First-principles data

| crystal | system | theory | remark | width of a shear domain wall (Frenkel-Kontorova model) [nm] |
|---|---|---|---|---|
| bilayer of WSSe (Se-W-S from the bottom) on WSSe (S-W-Se from the bottom) sliding from AbA BcB to AbA CaC stacking | at +2% biaxial strain, sites lettered from the bottom, anions in capitals | LDA | the same calculation in r2SCAN+rVV10 missed its lab check | 3.77 |